Simulation summary

With LAK ΔSCF on r2SCAN geometries, we obtain for an O atom (neighbours Zn at 1.89 Å (which has 3 O), Zn at 1.94 Å (3 O), Zn at 1.99 Å (4 O), In at 2.23 Å (6 O); 3.45 Å from the defect) at an O vacancy (charge +2; the missing O was bonded to 4 Zn; nearest metals Zn at 2.1 Å, Zn at 2.5 Å, Zn at 2.6 Å, Zn at 2.7 Å and Zn at 3.7 Å) in amorphous In-Zn-O with In:Zn = 1:5 (remark: not checked against measurements; a learned potential made the glass; includes a lasting rearrangement of the glass; without the cell's charged background, about 0.2 eV higher per unit of positive charge) a core-level O 1s binding-energy shift (relative to its element's mean in the defect-free film) of 0.68 eV. Calculations on the gas-phase dissociative ionization e⁻ + AuI → Au + I⁺ + 2 e⁻ with PBE0-D3(BJ)//ωB97X-D3(BJ) (remark: not checked against measurements; includes a large, rough spin-orbit shift) yield a thermochemical threshold energy at 0 K of 12.70 eV. Calculations on gaseous SiClBr2I (name: dibromochloroiodosilane) with r2SCAN-D4//ωB97X-D3(BJ) yield an adiabatic ionization energy of 9.54 eV. With PBE0-D3(BJ)/SMD//B3LYP-D4, we obtain for the aqueous cleavage of the Ti-N bond of Ti(OH)3-NHTi(OH)3 (a cluster model of the oxidised surface of a nitride of Ti) by HF (3 further explicit waters, etchant at 1 mol/L, a path on which the metal first binds the new group) (remark: this method missed its lab check; the metal has fewer neighbors than in many solids, so may react far more easily than its film; the metal may hold too few waters; ωB97M-V's barriers on metals are below measured ones; forms with a further bridge, which can be much lower, were left out) a Gibbs energy barrier at 25 °C (largest rise from the reactants or any minimum reached first) of 16.1 kJ/mol and a log10 of the Eyring rate per bond in s⁻¹ (25 °C, 1 mol/L of etchant) of 10.0. Calculations on interstitial O2 in an amorphous In–Ga–Zn oxide with atomic ratio In:Ga:Zn = 1:3:6 (void-adjacent site, q = 0 geometry: triplet O2, no metal bond on one O, d(O–Zn) = 2.43 Å for the other, E_F = E_CBM, referenced to gas-phase O2) with HSE06 (relaxed in HSE06) (remark: a learned potential made the glass; not checked against measurements, and a related check on crystals missed; without dispersion; one site in one model) yield a formation energy (charge 0) of 1.10 eV, a formation energy (charge -1) of 0.47 eV and a formation energy (charge -2) of 0.00 eV. With LC-ωPBE-D3(BJ)/SMD//B3LYP-D4, we obtain for the aqueous cleavage of the Si-O bond of Si(OSi(OH)3)2F-OSi(OH)3 (a cluster model of SiO2) by water (extra explicit H2O: 3, medium: pure water, mechanism: associative) (remark: this method missed its lab check) a Gibbs energy of the fourth transition state relative to the separated reactants (Si-O breaks, 25 °C) of 53.6 kJ/mol and a Gibbs energy of the product complex relative to the separated reactants (25 °C) of 19.1 kJ/mol. Calculations on hydrogen at an interstitial site (H_i) in B-Ta2O5 with DD-RSH-CAM (remark: a lower state may be missing; not checked against measurements) yield a highest stable charge of 1 e and a lowest stable charge of -1 e. With transition-state theory on CCSD(T)//PBE0-D3(BJ), we obtain for the gas-phase reaction As(OEt)3 → As(OH)(OEt)2 + C2H4 (remark: not checked against measurements) a log10 of the high-pressure rate constant in s⁻¹ (200 °C) of -14.9, a log10 of the high-pressure rate constant in s⁻¹ (300 °C) of -10.0 and a log10 of the high-pressure rate constant in s⁻¹ (400 °C) of -6.5. With rev-vdW-DF2, we obtain for the band of the Si-O stretch of O bonded to Hf and Si (mixed with the Hf-O stretch of O bonded to Hf and Si; motion of the slab's own bonds; one mode per cell) at the reacting site after the step O-HfCl3* + H2S → O-HfCl2(SH)* + HCl (earlier: HfCl4 binds at O-H and loses Cl as HCl) on α-cristobalite SiO2(101) with 4.9 single silanols per nm² (1.6 nm² cell) (remark: the product may have lower forms) a mean length of the stretching bonds of 1.629 Å. With LDA, we obtain for a 5-layer stack of MoS2 in AbA BcB CbC BaB AbA stacking (sites lettered from the bottom, anions in capitals) (remark: not checked against measurements) a lattice constant (fixed at the lone layer's) of 3.120 Å, an electrostatic potential step (vacuum above minus below) of -166.4 mV and an out-of-plane 2D polarization (positive upward) of -1.473 pC/m. Calculations on Hf2PbC in P63/mmc (r2SCAN structure) with r2SCAN+SOC yield a ballistic conductance per area (across the (0001) plane) of 0.193 ×10¹⁵ S/m², a ballistic conductance per area (across the (10-10) plane) of 0.632 ×10¹⁵ S/m², a ballistic conductance per area (across the (11-20) plane) of 0.638 ×10¹⁵ S/m² and a ballistic conductance per area (across the (10-11) plane) of 0.624 ×10¹⁵ S/m². With LDA, we obtain for GaN (wurtzite), Ca content 4.17% and Nb content 2.08% of cation sites (stress-free, Ga45Ca2NbN48 SQS supercell, one configuration, monodomain) (remark: the same calculation in r2SCAN+rVV10 missed its lab check) a piezoelectric constant d33 of 3.6 pm/V, a piezoelectric constant d31 of -1.8 pm/V, a piezoelectric constant d15 of -3.7 pm/V and a piezoelectric constant d33,f of a clamped film (along c) of 2.51 pm/V. Calculations on a tin-on-silicon substitution (SnSi) in β-Si3N4 (neutral defects, 1 × 10²⁰ cm⁻³, 300 K, RTA) with PBEsol (partly with r2SCAN force constants) + T-matrix and Boltzmann transport (remark: the same calculation in r2SCAN missed its lab check; may not be converged in the phonon mesh; this method makes the pure crystal's conductivity far too high) yield a phonon frequency (below which 50% of the heat is carried) of 3.6 THz and a phonon mean free path (below which 50% of the heat is carried) of 53 nm. Calculations on the aqueous equilibrium [Sr(H2O)9]²⁺ + C3H2O4²⁻ ⇌ [Sr(C3H2O4)(H2O)6] + 3 H2O (ligand, in any protonation state: malonate) with ωB97M-V/SMD//B3LYP-D4 with 12 explicit outer waters (remark: this method missed its lab check; the method's mean absolute error on like measurements is 1.8 log units) yield a log10 of the binding constant at 25 °C of 0.4 and a standard Gibbs energy of reaction at 25 °C of -2.2 kJ/mol. Calculations on Ni/Si-terminated NiSi(111) with adsorbed CO with detailed balance with unit sticking on RPBE//rev-vdW-DF2 (remark: the same calculation in rev-vdW-DF2 missed its lab check on binding energies) yield a log10 of the desorption rate constant in s⁻¹ (200 °C) of 9.4, a log10 of the desorption rate constant in s⁻¹ (300 °C) of 10.5 and a log10 of the desorption rate constant in s⁻¹ (400 °C) of 11.2. Calculations on an unsupported 5-cation-layer (111) slab cleaved from ferroelectric o-HfO2 (Pca21) (polarized along c, with OH⁻ and H⁺ bound to the positive and negative surfaces respectively, each at a coverage of 2 per 45 Å²) with r2SCAN+rVV10 (remark: not checked against measurements) yield an energy of the crystal that it was cut from relative to the bulk monoclinic (P21/c) phase of 44.8 meV per cation. With r2SCAN ΔSCF on r2SCAN+rVV10 geometries, we obtain for a surface O atom (bonded to H and 3 Mg, and to Hf of the adsorbate; donating an H bond to Cl; 0.2 Å above the adsorbate-free surface's top heavy atom; one of 3 alike) beside intact adsorbed HfCl4 on (111) facet of MgO, hydroxylated to 13.1 bridging OH per nm² (areal coverage of 1.09 per square nanometer) (remark: its lab check passed, but had no case like this) a core-level O 1s binding energy (from the vacuum level of the adsorbate-free surface, calibrated to one measured line) of 534.37 eV, a core-level O 1s binding-energy shift (relative to the substrate's own line) of 2.14 eV, an initial-state part of the O 1s shift (relative to the substrate's own line) of 1.86 eV and a final-state (screening) part of the O 1s shift (relative to the substrate's own line) of 0.28 eV. With LAK on r2SCAN geometries, we obtain for a Ga atom (bonded to 5 O; to 6 O without the defect; 3.65 Å from the defect) at interstitial H (charge -1; as a hydroxyl; nearest metals In at 2.6 Å, In at 2.7 Å, Ga at 2.9 Å, Ga at 3.0 Å and Ga at 3.2 Å) in amorphous In-Ga-O with In:Ga = 1:2 (remark: such values missed their lab check; a learned potential made the glass; metals trap two of the electrons, and in HSE06 such forms are almost never as stable as charge +1; includes a lasting rearrangement of the glass) a quadrupole coupling C_Q of ⁷¹Ga of -16.4 MHz. With r2SCAN+rVV10, we obtain for a rearranged form of bare β-Ga2O3(010), after replacing 5.1 O per nm² by 2 Cl each (1.37 nm² cell) (remark: a rebuilt layer, which a real surface needn't reach) a mean Bader charge before the modification (surface Ga bonded to 1 Cl of the added atoms) of 1.96 e, a mean Bader charge after the modification (surface Ga bonded to 1 Cl of the added atoms) of 1.93 e, a mean length of the intact back bonds to O before the modification (surface Ga bonded to 1 Cl of the added atoms) of 1.939 Å and a mean length of the intact back bonds to O after the modification (surface Ga bonded to 1 Cl of the added atoms) of 1.898 Å. Calculations on O adsorbed on the clean m-ZrO2(001) surface (surface concentration 0.93E14 cm-2) with r2SCAN+rVV10 (remark: the surface is metastable, as it has a lower form) yield a shortest bond from adsorbate O to surface Zr of 2.10 Å and a shortest bond from adsorbate O to surface O of 1.48 Å. Calculations on gaseous NiH(dmap) (name: (1-dimethylamino-2-propoxo)hydridonickel) with binary-encounter-Bethe (BEB) theory on Hartree-Fock orbitals with an ωB97M-V threshold (remark: not checked against measurements; its ionization threshold is unsure; Hartree-Fock's electronic state may differ from DFT's) yield an electron-impact ionization rate coefficient (Maxwellian electrons, kT = 2 eV) of 3.7e-16 m³/s, an electron-impact ionization rate coefficient (Maxwellian electrons, kT = 3 eV) of 3e-15 m³/s, an electron-impact ionization rate coefficient (Maxwellian electrons, kT = 5 eV) of 2e-14 m³/s and an electron-impact ionization rate coefficient (Maxwellian electrons, kT = 10 eV) of 1.1e-13 m³/s. Calculations on water attack on Si(GeH3)F2–H (molecular model of SiGe) with Si–H bond scission in the aqueous phase (extra explicit H2O: 3, medium: pure water, mechanism: associative) with PBE0-D3(BJ)/SMD//B3LYP-D4 (remark: this method missed its lab check; the change with temperature is unreliable) yield a log10 of the Eyring rate per bond in s⁻¹ (80 °C, in pure water) of 3.2 and a log10 of the Eyring rate per bond in s⁻¹ (160 °C, in pure water) of 3.6. With PBEsol ΔSCF on r2SCAN+rVV10 geometries, we obtain for a surface O atom (bonded to H and In, and to Zr of the adsorbate; donating an H bond to O; level with the adsorbate-free surface's top heavy atom) beside the adsorbed product of the step O-ZrCl3* + H2O → O-ZrCl2(OH)* + HCl (earlier: ZrCl4 binds at O-H and loses Cl as HCl) on InGaZnO4 (amorphous, 6.9 surface OH per nm²) (areal coverage of 0.86 per square nanometer) (remark: its lab check passed, but had no case like this; one small patch, and a learned potential made the glass; the surface is metastable, as it has a lower form; the product may have lower forms) a core-level O 1s binding energy (from the vacuum level of the adsorbate-free surface, calibrated to one measured line) of 535.38 eV and a core-level O 1s binding-energy shift (relative to the substrate's own line) of 0.74 eV. With ωB97M-V//ωB97X-D3(BJ), we obtain for the Cl⁻ + TaCl3(OAc) dissociation channel of isolated TaCl4(OAc)⁻ (remark: not checked against measurements) a dissociation energy at 0 K of 2.67 eV.